DFT results

formula; space group; system; functional; energy gap Eg of the HSE06 starting point for one-shot GW [eV]
ZnCr(BO3)2; R-3; start: HSE06; DFT (HSE06); 1.91
Mg3MnO4; Cmmm; start: HSE06; DFT (HSE06); 3.86